DFT results

Task: estimate the WC result for the (110) surface of β-Mg<sub>2</sub>Si (t<sub>film</sub> = 11.2 Å).
Answer: E<sub>vac</sub> − E<sub>CBM</sub> 3.74 eV

Task: estimate the HSE06@PBE result for the (010) surface of AlGa<sub>2</sub>As<sub>3</sub> [Cm, monoclinic] (t<sub>film</sub> = 18.1 Å).
Answer: ionization energy 5.38 eV

Task: estimate the DFT (PBEsol) result for the (001) surface of ferruccite (NaBF<sub>4</sub>) [Cmcm, orthorhombic] (t<sub>film</sub> = 10.3 Å).
Answer: E<sub>vac</sub> − E<sub>CBM</sub> 1.51 eV

Q: What does DFT (PBEsol) give for the (100) surface of VTiGeSi<sub>3</sub> [C2, monoclinic] (t<sub>film</sub> = 8.2 Å)?
A: The electron work function is 4.34 eV.

Task: estimate the r2SCAN meta-GGA result for RuLuB<sub>4</sub> [Pbam, orthorhombic].
Answer: average volume per atom 9.8 Å^3/atom

Task: estimate the DFT (PBEsol) result for a neutral vacancy on the In sublattice in CuPt-ordered GaInAs<sub>2</sub> [R3m, rhombohedral] (28-atom supercell, referenced to the pure elements) (remark: doubtful).
Answer: defect formation enthalpy ΔH<sub>f</sub> 2.85 eV

Task: estimate the r2SCAN+D3(BJ) result for a neutral Ge-on-Si antisite defect (4-fold site) in Si<sub>2</sub>CGe [P3m1, trigonal] (supercell of 36 atoms).
Answer: near-Fermi-level density of states (DOS, window half-width ≈ 0.4 eV) 0.163 states/eV per atom

Q: What does optB88-vdW give for TiGeSi [F222]?
A: The near-Fermi-level density of states (DOS, window half-width ≈ 0.2 eV) is 0.362 states/eV per atom.

Task: estimate the DFT (PBE) result for the (001) surface of θ-Al<sub>2</sub>O<sub>3</sub> [C2/m, monoclinic] (t<sub>film</sub> = 11.0 Å).
Answer: ionization energy 6.57 eV

Q: What does DFT (PBE) give for the (100) surface of Ni<sub>3</sub>Pt<sub>2</sub>Co [C2/m, monoclinic] (t<sub>film</sub> = 19.2 Å)?
A: The electron work function is 5.14 eV.

Task: estimate the DFT (PBEsol) result for Al<sub>5</sub>SbPAs<sub>3</sub> [Cm, monoclinic] (remark: doubtful).
Answer: electron effective mass m* 0.33 m_0

Task: estimate the DFT (PBE) result for a (100) film of NiSb<sub>2</sub> (roughly 10 Å in thickness, outermost Sb sites occupied by Pb).
Answer: computed band gap E<sub>g</sub> 0.00 eV

Task: estimate the DFT (PBE) result for MnSbSe<sub>2</sub>I [C2/m, monoclinic].
Answer: total magnetic moment per atom 1.00 Bohr magnetons per atom

Q: What does optB88-vdW give for Ga substituting for Ge in WGeSi [I4mm] (1 in 9)?
A: The near-Fermi-level density of states (DOS, window half-width ≈ 0.4 eV) is 0.224 states/eV per atom.

Task: estimate the MACE-MPA-0 (machine-learned potential) result for NbTa<sub>2</sub>Ge<sub>6</sub> [C222, orthorhombic].
Answer: ΔE<sub>f</sub> -0.28 eV atom⁻¹

Q: What does DFT-LDA give for Ga<sub>3</sub>AlSc<sub>2</sub>N<sub>6</sub> [C2/m, monoclinic]?
A: The harmonic average of the effective mass of holes over crystal directions is 0.619 m_0.

Q: What does DFT-LDA give for a sheet of WO<sub>2</sub>Br<sub>2</sub> [Pmma, orthorhombic] (1L)?
A: The E<sub>vac</sub> − E<sub>CBM</sub> is 6.42 eV.

Task: estimate the DFT (PBE) result for the (110) surface of W4Mo [C2/m] (8.5 Å film).
Answer: near-Fermi-level density of states (DOS, window half-width ≈ 0.2 eV) 0.783 states/eV per atom

Q: What does r2SCAN meta-GGA give for a neutral vacancy on the Os sublattice in Pt<sub>4</sub>Os [R-3m, rhombohedral] (supercell of 35 atoms)?
A: The average outward displacement of the defect's nearest neighbors is -0.015 angstrom and the max. displacement of host atoms is 0.125 angstrom.

Task: estimate the DFT (PBE) result for the (11-20) surface of GaSrSiH [P3m1, trigonal] (t<sub>film</sub> = 8.4 Å).
Answer: E<sub>vac</sub> − E<sub>CBM</sub> 3.36 eV

Task: estimate the DFT (PBEsol) result for a sheet of Mo<sub>3</sub>SeS<sub>2</sub>Te<sub>3</sub> (remark: doubtful).
Answer: E<sub>vac</sub> − E<sub>CBM</sub> 3.38 eV

Q: What does PBE+D3 give for the (110) surface of rock-salt LiCl [Fm-3m] (9.0 Å film)?
A: The E<sub>vac</sub> − E<sub>CBM</sub> is 1.19 eV.

Q: What does DFT (PBEsol) give for the (11-20) surface of AlGaSb<sub>2</sub> [R3m, rhombohedral] (t<sub>film</sub> = 6.5 Å) (remark: doubtful)?
A: The electron work function is 4.75 eV.

Q: What does PET-MAD-S 1.6+D3(BJ) (machine-learned potential) give for the (110) surface of rock-salt NaBr (t<sub>film</sub> = 8.4 Å)?
A: The E<sub>surf</sub> is 0.42 J m⁻².
Measurements on NaBr (Fm-3m) find a surface energy of 0.178 J/m² ((001) face, extrapolated to 0 K, cleavage or contact angle).